compound, system, functional, remark, result
Si vacancy near the interface of a SiO₂ layer on 4H-SiC(112̄0), "0.7 Å into the 4H-SiC from interface 1, at a site bonded to 3 C + 1 O", HISS, one site in one model; a metastable level in HSE06; the defect moves or rebonds away from this site; includes a wider rearrangement of the stack; its rebonding leaves an atom further out short of a bond; the same calculation in HSE06 missed its lab check, 0/-1 CTL referenced to the 4H-SiC VBM 3.07 eV; -1/-2 CTL referenced to the 4H-SiC VBM 3.59 eV
Ge at the [001] Σ13 (510) symmetric tilt grain boundary in bcc Mo, one solute atom per 0.76 nm², RPBE, the same calculation in r2SCAN missed its lab check, "impurity segregation energy from substitutional solution in bulk molybdenum, energetically most favourable site (negative if bound) -0.88 eV"
single quintuple layer of Ga₂Se₂Te in the α-In₂Se₃ type with Se-Ga-Se-Ga-Te atomic sheets from the bottom, "the polar form is the one with its fourfold metal below, in a form with the polarity reversed, on its own relaxed lattice", r2SCAN+rVV10, "not checked against measurements; the gap closes away from the polar form, so it's sensitive to the k-mesh", energy relative to the polar phase 22.22 meV per 5-atom cell
hydroxylated m-HfO₂(1̄11) with terminal and bridging OH coverages of 2.3 and 2.3 nm⁻², "surface Hf atom (bonded to 6 O, and to N of the adsorbate; 1.5 Å below the adsorbate-free surface's top heavy atom) beside the adsorbed product of the step O-H* + O-Zr(NMe2)3* → (O)2Zr(NMe2)2* + HNMe2 (earlier: Zr(NMe2)4 binds at O-H and loses NMe2 as HNMe2), coverage 0.76 per nm²", PBEsol ΔSCF on r2SCAN+rVV10 geometries, "its lab check passed, but had no case like this; the product may have lower forms; less sure for a transition metal in a compound", Hf 4f7/2 chemical shift referenced to the substrate's own Hf 4f7/2 line -0.07 eV